* cubic RuSi in Pm-3m, random distribution of interstitial oxygen, c = 6.1/100 per lattice site: GGA-PBEsol typical spacing from one oxygen atom to the closest other oxygen atom 2.89 Å, typical interatomic distance from oxygen to the closest ruthenium atom 2.06 Å, typical interatomic distance from oxygen to the closest silicon atom 1.75 Å, typical spacing from one ruthenium atom to the closest other ruthenium atom 2.86 Å, typical interatomic distance from ruthenium to the closest silicon atom 2.42 Å, typical spacing from one silicon atom to the closest other silicon atom 2.85 Å
* orthorhombic IrSi in Pnma, random distribution of interstitial oxygen, c = 12.0/100 per lattice site: GGA-PBEsol (remark: a cell changed shape, which a film might not allow) typical spacing from one oxygen atom to the closest other oxygen atom 3.67 Å, typical interatomic distance from oxygen to the closest iridium atom 2.13 Å, typical interatomic distance from oxygen to the closest silicon atom 1.68 Å, typical spacing from one iridium atom to the closest other iridium atom 2.80 Å, typical interatomic distance from iridium to the closest silicon atom 2.34 Å, typical spacing from one silicon atom to the closest other silicon atom 2.68 Å